{"formula": "Mg3Br4Cl2", "case": "sheet", "xc": "PET-MAD-S 1.6 (machine-learned potential)", "remark": "doubtful: the cell and its end members may not have kept one structure", "ΔE_mix vs. isostructural 2D MgCl2 and 2D MgBr2 [meV per atom]": 1.060}
{"formula": "Si3Ge2Sn", "sg": "Imm2", "case": "(100) surface, 8.0 Å film, hydrogen-capped", "xc": "PBEsol", "slab thickness between the outermost non-H nuclei [Å]": 6.148, "shortest distance between non-H atoms [Å]": 2.381}